First-principles data

| compound | symmetry | case | functional | remark | top optical phonon [cm⁻¹] |
|---|---|---|---|---|---|
| Zr2GeSi2 | C2/c | - | PBEsol | without LO-TO splitting | 350 |
| magnesium metastannate | P21/m, #11 | uniaxial [010] strain of -1.6% | r2SCAN | without LO-TO splitting | 728 |
| Zr3TiS8 | R-3m, #166 | - | rVV10 | without LO-TO splitting | 322 |
| CsTlSnF6 | P312, #149 | - | PBEsol | without LO-TO splitting | 528 |